Calculated properties

The initial uptake of HfCl4 after the inhibitor trimethoxy(phenyl)silane (100 Pa; a full layer wherever it stays) on bare tungsten(110) versus amorphous SiO2, OH coverage 4.1 nm⁻² (partial pressure of the precursor: 10 Pa) was studied in transition-state theory on rev-vdW-DF2//r2SCAN+rVV10 (no better than guessing on published processes) (remark: this method missed its lab check on sticking probabilities; first steps on ideal surfaces, not a film's selectivity; one patch of a glass that a learned potential made; the slab has a lower form; this approach missed its lab check on selectivity; uptake on W(110) may be too high), where its log10 of the uptake rate on W(110) over that on SiO2 (150 °C) equals 0.1 and its log10 of the uptake rate on W(110) over that on SiO2 (250 °C) equals 0.4.